a La(111) (Fm-3m)/SiGe(110) (F-43m) junction was studied in r²SCAN+rVV10 (remark: this method failed a lab check: work of separation), where its separation work equals 2.77 J/m².
Within r²SCAN+rVV10, a La₂Si₂O₇(011) (P2₁/c)/Ba₄Sb₂O(001) (I4/mmm) junction is found to have a separation work of 1.41 J/m², a shortest film–substrate distance of 2.61 Å and an interface dipole (ID) of -3.01 eV.
Im-3m Li(100) on I41/a SrZnF4(001) was studied in r²SCAN+rVV10 (remark: this method failed a lab check: work of separation), where its separation work equals 1.27 J/m².
Within r²SCAN+rVV10, a ZnSiAs₂(101) (I-42d)/ZnGeAs₂(101) (I-42d) junction, coincidence cell 2 is found to have a separation work of 1.78 J/m², a shortest cross-interface distance d_min of 2.36 Å and an interfacial dipole step Δ_dip of 0.01 eV.
a GaAs(110) (F-43m)/ZnS(110) (F-43m) junction was studied in r²SCAN+rVV10, where its separation work equals 1.43 J/m², its shortest film–substrate distance equals 2.36 Å and its interface dipole (ID) equals -0.04 eV.
Within r²SCAN+rVV10, Pm-3n Nb3Au(100) on Fd-3m C(100) (remark: this method failed a lab check: work of separation) is found to have a separation work of 5.25 J/m².
Within r²SCAN+rVV10, a LaMg(111) (Pm-3m)/SrZnO₂(001) (Pnma) junction (remark: this method failed a lab check: work of separation) is found to have a separation work of 2.00 J/m².
Within r²SCAN+rVV10, a Sr₃BiN(100) (Pm-3m)/SrMoO₄(001) (I4₁/a) junction is found to have a separation work of 1.21 J/m², a shortest film–substrate distance of 1.80 Å and an interface dipole (ID) of -1.03 eV.
Within r²SCAN+rVV10, an YCu₅(10-10) (P6/mmm)/BiVO₄(001) (Pbcn) junction (remark: this method failed a lab check: work of separation) is found to have a separation work of 2.34 J/m².
Within r²SCAN+rVV10, Mg(0001) on Ta₂C(01−11) (anti-CdI2 type) is found to have an ideal work of separation (W_sep) of 2.52 J/m², an adhesion work (no more than twice the surface energy of the metal) of 1.33 J/m², a θ_c of 0 deg and an interfacial spacing d of 2.21 Å.
Within r²SCAN+rVV10, a TiO₂(101) (I4₁/amd)/K₂S₃(100) (Cmc2₁) junction is found to have a separation work of 0.62 J/m², a shortest film–substrate distance of 2.45 Å and an interface dipole (ID) of -0.12 eV.
an Al₄CO₄(010) (Cmc2₁)/PbO(100) (Pbcm) junction was studied in r²SCAN+rVV10, where its separation work equals 0.29 J/m², its shortest film–substrate distance equals 3.07 Å and its interface dipole (ID) equals 0.48 eV.